DFT results

rev-vdW-DF2 predicts that RuI3 (ruthenium(III) iodide) (space group No. 59) has a nearest I–Ru separation of 2.655 Å and a shortest Ru-Ru interatomic distance of 2.784 Å.